1. a-SiO2 (4.1 OH/nm²), band of the rock of CH3 bonded to C (mixed with the rock of CH3 bonded to N; one mode per cell) at the reacting site after the step (O)2Hf(NEtMe)2* + H2O → (O)2Hf(NEtMe)(OH)* + HNEtMe (earlier: Hf(NEtMe)4 binds at O-H and loses NEtMe as HNEtMe, then the grafted group loses NEtMe as HNEtMe to another O-H), 1.5 nm² per periodic cell: r2SCAN+rVV10 (remark: not checked against measurements; one small patch, and a learned potential made the glass; the product may have lower forms) IIR per cell (E ⊥ surface) 1.9 km/mol